{"compound": "WNiB", "space_group": "Cmcm", "method": "r2SCAN", "electron-phonon coupling strength λ": 0.360, "mean free path of electrons at 300 K [nm]": 7.103}
{"compound": "Ta2NbB4", "space_group": "Immm", "method": "r2SCAN", "electron-phonon coupling strength λ": 0.354, "mean free path of electrons at 300 K [nm]": 11.86}
{"compound": "BaIn2", "space_group": "Imma", "method": "PBEsol", "electron-phonon coupling strength λ": 0.193, "mean free path of electrons at 300 K [nm]": 14.13}
{"compound": "Y2RhAuAl4", "space_group": "Amm2", "method": "r2SCAN", "electron-phonon coupling strength λ": 0.336, "mean free path of electrons at 300 K [nm]": 7.546}
{"compound": "Ca2PdRh", "space_group": "Fm-3m", "system": "at the lattice parameters of Ca2PdAu", "method": "r2SCAN", "electron-phonon coupling strength λ": 0.128, "mean free path of electrons at 300 K [nm]": 23.86}
{"compound": "HfNbC2", "space_group": "R-3m", "system": "(11-20) biaxial strain, ε = +2%", "method": "PBEsol", "electron-phonon coupling strength λ": 0.614, "mean free path of electrons at 300 K [nm]": 5.000}
{"compound": "Ca2AuNi2", "space_group": "Immm", "system": "at the lattice parameters of Ca2RhNi2", "method": "r2SCAN", "electron-phonon coupling strength λ": 0.220, "mean free path of electrons at 300 K [nm]": 10.67}
{"compound": "TaAlSi", "space_group": "Fdd2", "method": "r2SCAN", "electron-phonon coupling strength λ": 0.344, "mean free path of electrons at 300 K [nm]": 9.863}
{"compound": "rock-salt HfN", "space_group": "Fm-3m", "method": "PBEsol", "electron-phonon coupling strength λ": 0.715, "mean free path of electrons at 300 K [nm]": 6.032}
{"compound": "fcc palladium", "system": "(110) biaxial strain, ε = -0.8%", "method": "r2SCAN", "electron-phonon coupling strength λ": 0.387, "mean free path of electrons at 300 K [nm]": 7.826}
{"compound": "AgPtCu4", "space_group": "F-43m", "method": "r2SCAN", "electron-phonon coupling strength λ": 0.333, "mean free path of electrons at 300 K [nm]": 11.83}
{"compound": "YScZnIn", "space_group": "F-43m", "system": "at the lattice parameters of YScAgIn", "method": "r2SCAN", "electron-phonon coupling strength λ": 0.273, "mean free path of electrons at 300 K [nm]": 5.258}
{"compound": "In2GaTe2Se", "space_group": "P-3m1", "system": "(11-20) biaxial strain, ε = +3%", "method": "PBEsol", "electron-phonon coupling strength λ": 0.985, "mean free path of electrons at 300 K [nm]": 3.781}
{"compound": "VW2MoSi8", "space_group": "Pmmm", "method": "r2SCAN", "electron-phonon coupling strength λ": 0.209, "mean free path of electrons at 300 K [nm]": 10.41}
{"compound": "Sr4As", "space_group": "Pm-3m", "method": "r2SCAN", "remark": "doubtful", "electron-phonon coupling strength λ": 0.339, "mean free path of electrons at 300 K [nm]": 2.823}
{"compound": "TiTa3", "space_group": "Cmcm", "method": "PBEsol", "remark": "doubtful", "electron-phonon coupling strength λ": 1.492, "mean free path of electrons at 300 K [nm]": 1.455}